{"compound": "hafnium disilicide", "space_group": "#70", "method": "r²SCAN", "remark": "metallic, and in good metals electrons carry most of the heat", "bulk/shear modulus ratio": 1.27, "P-wave velocity V_P [km s⁻¹]": 5.97, "S-wave velocity V_S [km s⁻¹]": 3.69, "Debye sound velocity v_D [km s⁻¹]": 4.07, "θ_Debye [K]": 482, "κ_L,min [W/m-K]": 1.2}